* monoclinic ordered Na0.75Li0.25VO3 (space group C2): DFT (PBEsol) (remark: doubtful: the cell and its end members may not have kept one structure) ΔE_mix vs. C2/c NaVO3 and C2/c LiVO3 3.836 meV/atom
* monoclinic ordered Na0.5Li0.5VO3 (space group C2/c): WC (remark: doubtful: it includes the strain energy of another functional's geometry) ΔE_mix vs. C2/c NaVO3 and C2/c LiVO3 -5.017 meV/atom